crystal, symmetry, functional, remark, formation energy [eV/atom]
ZnS2C2Se6F6, R-3, SevenNet-0 (machine-learned potential), doubtful: it includes the strain energy of another functional's geometry, -0.7
V2NbGe2, P4/mbm, r²SCAN, -, -0.3